DFT results

When amorphous Si60Mg40 oxide is calculated with r²SCAN with HSE06's shift (remark: a learned potential made the glass), the calculated Tauc-plot optical bandgap is 6.09 eV and the n(633 nm) is 1.565.

When a-Ti0.58Hf0.37Ge0.05O2 is calculated with r²SCAN with HSE06's shift (remark: a learned potential made the glass), the calculated Tauc-plot optical bandgap is 4.19 eV and the n(633 nm) is 2.229.